Simulation summary

scalar-relativistic r2SCAN gives an isolated Lu⁰–Tl⁰ atom pair (lowest-lying state found, measured from the free-atom dissociation limit) (remark: not checked against measurements; lacks spin-orbit coupling, which matters here) an interaction energy ΔE_int at 2 Å of 4.781 eV, an interaction energy ΔE_int at 2.2 Å of 1.255 eV, an interaction energy ΔE_int at 2.4 Å of -0.473 eV and an interaction energy ΔE_int at 2.6 Å of -1.247 eV.
scalar-relativistic CCSD(T) predicts that an isolated Cr⁰–Mo⁰ atom pair (lowest-lying state found, measured from the free-atom dissociation limit) (remark: not checked against measurements; less sure, as one determinant describes the pair poorly) has an interaction energy ΔE_int at 0.5 Å of 1665.2 eV, an interaction energy ΔE_int at 1.2 Å of 29.15 eV, an interaction energy ΔE_int at 1.3 Å of 14.66 eV, an interaction energy ΔE_int at 1.4 Å of 6.250 eV, an interaction energy ΔE_int at 1.5 Å of 1.682 eV and an interaction energy ΔE_int at 1.6 Å of -0.140 eV.
scalar-relativistic CCSD(T) gives an isolated Al⁰–K⁰ atom pair (lowest-lying state found, measured from the free-atom dissociation limit) (remark: not checked against measurements) an interaction energy ΔE_int at 1.5 Å of 12.79 eV, an interaction energy ΔE_int at 1.6 Å of 9.292 eV, an interaction energy ΔE_int at 1.8 Å of 5.125 eV, an interaction energy ΔE_int at 2 Å of 2.851 eV, an interaction energy ΔE_int at 2.2 Å of 1.494 eV and an interaction energy ΔE_int at 2.4 Å of 0.680 eV.
scalar-relativistic r2SCAN predicts that an isolated pair of neutral Mo and Te atoms (lowest electronic state found, relative to the separate atoms) (remark: not checked against measurements) has an interaction energy ΔE_int at 2.4 Å of -2.454 eV.